LaY2ScIn4 [R-3m], (11-20) surface, 13.1 Å film | LDA | workfunction 3.73 eV
A15 Nb3Te | rev-vdW-DF2 | density of electronic states g(E) within roughly 0.4 eV on either side of the Fermi level 0.539 states/eV per atom
1T-TaS2 [P-3m1], Na substituting for Ta, 11.1% Na | HSE06 | density of electronic states g(E) within roughly 0.4 eV on either side of the Fermi level 0.299 states/eV per atom
tetragonal PbTiO3 [P4mm] | DSH | computed widest band gap in the vicinity of the Fermi level 3.792 eV | computed E_LUMO − E_HOMO 3.792 eV
monoclinic Pb2Cd2Sn4Te7S [Cm, no. 8] | HSE06 (remark: doubtful: it includes the strain energy of another functional's geometry) | formation enthalpy -0.33 eV per atom
Sc2Ni6Si (scandium nickel silicide), (0001) slab, film thickness ~11 Å, plane indexed on the ordered lattice, Pt replacing the outermost Ni atoms | HSE06 | workfunction 4.58 eV
cubic BaSi2 (barium disilicide) [P4_332, no. 212], Re_Si defect, substitution level 1/16 | r2SCAN (remark: doubtful: the moment doesn't fit the electron count, so bands are partly filled on this k-mesh) | net spin magnetisation per cell 0.805 μ_B | maximum site-projected spin moment 0.325 μ_B
trigonal CsRbHgF6 (cesium rubidium mercury fluoride) [P3m1, no. 156], V_F[0] defect (3-fold site), 27 atoms per supercell | HSE06 (remark: doubtful: the cells may differ in a second way, such as a distortion that only some of them made, so their differences needn't come from the stated change) | density of electronic states g(E) within roughly 0.4 eV on either side of the Fermi level 0.304 states/eV per atom
AgMnO4 [P21/c], (010) surface, 4.2 Å film | GW (G₀W₀@PBE) | computed minimum direct band gap 3.541 eV
RbKPb2Sb2 [Cm] | PET-MAD-S 1.6+D3(BJ) (machine-learned potential) | average volume per atom 38.2 Å^3/atom
(10-10)-oriented rhombohedral intermetallic YSc2Pd4In surface [R-3m, no. 166], 6.7 Å slab | r2SCAN | density of electronic states g(E) within roughly 0.2 eV on either side of the Fermi level 0.692 states/eV per atom
Ag4Cu [Pmmm], (110) surface, 9.1 Å film | vdW-DF3-opt1 (remark: doubtful: it includes the strain energy of another functional's geometry) | surface energy 1.15 J/m²
monoclinic Ti3Ta2C4 (titanium tantalum carbide) [C2/m, no. 12] | LDA | density of electronic states g(E) within roughly 0.4 eV on either side of the Fermi level 0.339 states/eV per atom
orthorhombic Pb3CdSSe3 [Imm2, no. 44], nanosheet, 2 ML | optB88-vdW (remark: doubtful) | conduction band minimum below the vacuum level 3.79 eV
(0001)-oriented hexagonal intermetallic Au3Ag surface [P6_3/mmc, no. 194], 4.8 Å slab | r²SCAN+rVV10 | computed energy gap 0.00 eV
monoclinic intermetallic AuCu6Sn5 [Pm, no. 6], In_Sn defect (site 4 of 5), substitution level 1/10 | PBEsol | substitutional energy 0.15 eV
tetragonal BaScSi (barium scandium silicide) [P4/nmm, no. 129], Al_Si defect, substitution level 1/8 | mBEEF | density of electronic states g(E) within roughly 0.4 eV on either side of the Fermi level 0.760 states/eV per atom
Mn5B2Ge [Fmmm], O substituting for B, 1 in 8 | HSE06 (remark: doubtful: the cell isn't fully relaxed) | density of electronic states g(E) within roughly 0.4 eV on either side of the Fermi level 0.370 states/eV per atom | near-EF spin polarization -33.16 % | net spin magnetisation per cell 80.56 μ_B | maximum site-projected spin moment 4.169 μ_B
orthorhombic intermetallic Ca6Pt5Ag [Cmmm, no. 65] | r2SCAN | average volume per atom 21.4 Å^3/atom
monoclinic Rh3NiB2 (rhodium nickel boride) [C2/m, no. 12], (100) face, 16.4 Å slab | PBEsol | surface energy 2.50 J/m²
W3ReSe8 [Pmm2] | r²SCAN+D3(BJ) (remark: doubtful: the average over energy may be far from the value at the Fermi level itself, and can even change the other way) | density of electronic states g(E) within roughly 0.4 eV on either side of the Fermi level 0.209 states/eV per atom
Pd6NiAl2, (001) film, about 12 Å thick ({110} on the underlying tetragonal axes) | vdW-DF-cx | density of electronic states g(E) within roughly 0.2 eV on either side of the Fermi level 0.634 states/eV per atom
orthorhombic Cs2Ni3S4 (cesium nickel sulfide) [Fmmm, no. 69] | TM | computed energy gap 0.98 eV
orthorhombic intermetallic ZrCu4Al8 [Immm, no. 71], V_Al[0] defect (12-fold site), 26-atom cell, μi = μi(pure element) | PET-OMAD-S (machine-learned potential) | ΔEf 0.21 eV